Simulation summary

BaCo2(AsO4)2 (BCAO) (space group R-3, no. 148), at 300 K
functional: r2SCAN+U
median speed (heat carriers along the best direction): 2.0 km/s
median lifetime (heat carriers along the best direction): 5.6 ps

NaHoSe2 (space group R-3m, no. 166), at 600 K
functional: r2SCAN+rVV10
median speed (heat carriers along the worst direction): 1.1 km/s
median lifetime (heat carriers along the worst direction): 5.6 ps

Ti(AsO4)F (space group C2/c), at 600 K
functional: r2SCAN
median speed (heat carriers along the worst direction): 1.7 km/s
median lifetime (heat carriers along the worst direction): 2.0 ps

Sn4SeS5 (space group C2/m), at 300 K
functional: r2SCAN+rVV10
median speed (heat carriers along the worst direction): 0.77 km/s
median lifetime (heat carriers along the worst direction): 4.4 ps

HfVBr6 (space group P-31m), at 600 K
functional: r2SCAN+U+rVV10
median speed (heat carriers along the best direction): 2.6 km/s
median lifetime (heat carriers along the best direction): 4.7 ps

RbCr3S5 (space group C2/m, no. 12), at 300 K
functional: r2SCAN
median speed (heat carriers along the worst direction): 1.8 km/s
median lifetime (heat carriers along the worst direction): 29 ps

BiGa2S4 (space group P4/nnc, no. 126), at 300 K
functional: r2SCAN
median speed (heat carriers along the best direction): 2.5 km/s
median lifetime (heat carriers along the best direction): 18 ps

I-copper tungsten selenide, at 600 K
functional: r2SCAN+rVV10
median speed (heat carriers along the best direction): 1.3 km/s
median lifetime (heat carriers along the best direction): 10 ps

KZnP (space group P63/mmc), at 300 K
functional: r2SCAN
median speed (heat carriers along the best direction): 2.0 km/s
median lifetime (heat carriers along the best direction): 8.7 ps

CaAl2S4 (calcium thioaluminate) (space group Cccm, no. 66), at 600 K
functional: r2SCAN
median speed (heat carriers along the worst direction): 2.1 km/s
median lifetime (heat carriers along the worst direction): 2.0 ps

AuGaS2 (space group Cc, no. 9), at 300 K
functional: r2SCAN
median speed (heat carriers along the worst direction): 1.2 km/s
median lifetime (heat carriers along the worst direction): 38 ps

SrCuCrS3 (space group P21/m, no. 11), at 600 K
functional: r2SCAN
median speed (heat carriers along the worst direction): 2.2 km/s
median lifetime (heat carriers along the worst direction): 8.2 ps

hexagonal germanium selenide, at 600 K
functional: r2SCAN+rVV10
median speed (heat carriers along the best direction): 1.7 km/s
median lifetime (heat carriers along the best direction): 5.8 ps

BaAs2O6 (space group C2/c), at 600 K
functional: r2SCAN
median speed (heat carriers along the best direction): 2.0 km/s
median lifetime (heat carriers along the best direction): 3.3 ps

ZnPtTeO6 (space group P-31c, no. 163), at 600 K
functional: r2SCAN
median speed (heat carriers along the worst direction): 1.7 km/s
median lifetime (heat carriers along the worst direction): 4.9 ps

BaAl2Se2S2 (space group Cccm, no. 66), at 600 K
functional: r2SCAN+rVV10
median speed (heat carriers along the worst direction): 1.6 km/s
median lifetime (heat carriers along the worst direction): 8.3 ps

Mn2HfSe6 (space group C2/m, no. 12), at 300 K
functional: r2SCAN+rVV10
median speed (heat carriers along the best direction): 1.7 km/s
median lifetime (heat carriers along the best direction): 18 ps

monoclinic silicon arsenide (space group C2/m, no. 12), at 300 K
functional: r2SCAN+rVV10
median speed (heat carriers along the worst direction): 0.84 km/s
median lifetime (heat carriers along the worst direction): 77 ps

orthorhombic silicon diarsenide, at 300 K
functional: r2SCAN+rVV10
median speed (heat carriers along the worst direction): 0.88 km/s
median lifetime (heat carriers along the worst direction): 54 ps

NaYS2 (sodium yttrium sulfide) (space group R-3m, no. 166), at 300 K
functional: r2SCAN
median speed (heat carriers along the best direction): 2.1 km/s
median lifetime (heat carriers along the best direction): 6.0 ps

ZrRuI6 (space group P31m), at 600 K
functional: r2SCAN+rVV10
median speed (heat carriers along the best direction): 1.5 km/s
median lifetime (heat carriers along the best direction): 4.8 ps

BaGeN2 (space group Cmce), at 300 K
functional: r2SCAN
median speed (heat carriers along the worst direction): 1.8 km/s
median lifetime (heat carriers along the worst direction): 8.8 ps

Sr2ZnBiAs (space group Cmc21, no. 36), at 300 K
functional: r2SCAN+rVV10
median speed (heat carriers along the worst direction): 1.5 km/s
median lifetime (heat carriers along the worst direction): 19 ps

AuF (space group Pnma), at 600 K
functional: r2SCAN+rVV10
median speed (heat carriers along the worst direction): 0.75 km/s
median lifetime (heat carriers along the worst direction): 4.3 ps